- CdBF4Br in C2/m: r2SCAN+rVV10 B–F nearest-neighbor distance 1.39 Å, Cd–F nearest-neighbor distance 2.19 Å, Cd–Br nearest-neighbor distance 2.56 Å
- IrNa2Fr2O4 in C2/m: r2SCAN Ir–O nearest-neighbor distance 1.91 Å, Na–O nearest-neighbor distance 2.38 Å, Fr–O nearest-neighbor distance 2.98 Å
- Nb7S8 in P3m1: r2SCAN Nb–S nearest-neighbor distance 2.48 Å
- Sr2Ba in Pnma: r2SCAN first-neighbor distance r(Sr–Sr) 4.17 Å, Ba–Sr nearest-neighbor distance 4.39 Å
- Ag4CuSc5 in P4/mmm: r2SCAN Sc–Cu nearest-neighbor distance 2.84 Å, Sc–Ag nearest-neighbor distance 2.95 Å
- Nb3O7F in Pnma: r2SCAN Nb–O nearest-neighbor distance 1.78 Å, Nb–F nearest-neighbor distance 2.17 Å
- CeCs2I6 in Fm-3m: r2SCAN+rVV10 Ce–I nearest-neighbor distance 3.01 Å, Cs–I nearest-neighbor distance 4.18 Å
- InIrY in P-62m: r2SCAN Ir–In nearest-neighbor distance 2.75 Å, Y–Ir nearest-neighbor distance 3.01 Å
- Sn2Au4Sr3 in C2/m: r2SCAN Au–Sn nearest-neighbor distance 2.76 Å, Sr–Au nearest-neighbor distance 3.20 Å
- IrCo5 in Cmmm: r2SCAN first-neighbor distance r(Co–Co) 2.48 Å, Co–Ir nearest-neighbor distance 2.55 Å
- Ga8Pt6Ge in R-3: r2SCAN Pt–Ga nearest-neighbor distance 2.51 Å, Pt–Ge nearest-neighbor distance 2.60 Å
- Yb4As4O11 in P1: r2SCAN As–O nearest-neighbor distance 1.69 Å, Yb–O nearest-neighbor distance 2.21 Å
- Zn13Ru in C2/m: r2SCAN first-neighbor distance r(Zn–Zn) 2.51 Å, Ru–Zn nearest-neighbor distance 2.54 Å
- La4Bi2PS in Imma: r2SCAN+rVV10 La–P nearest-neighbor distance 3.02 Å, La–S nearest-neighbor distance 3.06 Å, La–Bi nearest-neighbor distance 3.24 Å
- LaAgOS in P4bm: r2SCAN La–O nearest-neighbor distance 2.36 Å, Ag–S nearest-neighbor distance 2.51 Å
- RbKCdSn in Amm2: r2SCAN Cd–Sn nearest-neighbor distance 2.78 Å, K–Sn nearest-neighbor distance 3.81 Å, Rb–Sn nearest-neighbor distance 3.82 Å